Q: What does optB88-vdW on rev-vdW-DF2 geometries give for an ordered monolayer of the carboxylic acid C13H23F3O2 (R-COOH → RCOO* + ½ H2, R = 12,12,12-trifluorododecyl) on bare Cu(111) (remark: this kind of calculation missed its lab check)?
A: The packing density with the lowest energy per molecule (out of 3.04, 3.64 and 4.55) is 4.55 molecules/nm².